Simulation summary

At the PET-OMat-S (machine-learned potential) level, Li4CuAsF3 (P6/mmm, no. 191) (+0.75% axial strain in the [0001] direction) shows a ΔE vs. the undeformed cell of 0.196 meV atom⁻¹ and a uniaxial stress (+ tensile, − compressive) of 0.626 GPa.
At the PET-OMat-S (machine-learned potential) level, Ti3VO8 (Cm, no. 8) ((001) plane strained biaxially by +2%) shows a ΔE vs. the undeformed cell of 8.301 meV atom⁻¹ and a mean in-plane stress (negative in compression) of 5.257 GPa.
According to rev-vdW-DF2, GeBi2Sb2Te7 (P3m1, no. 156) ((0001) plane strained biaxially by -3%) has a ΔE vs. the undeformed cell of 13.15 meV atom⁻¹, a mean in-plane stress (negative in compression) of -2.211 GPa and a m_h* (harmonic average over directions) of 0.091 m0.
According to GGA-PBE, β-FeB (under biaxial strain of -2.25% in the (001) plane, other dimensions fixed) (remark: doubtful) has a ΔE vs. the undeformed cell of 18.36 meV atom⁻¹.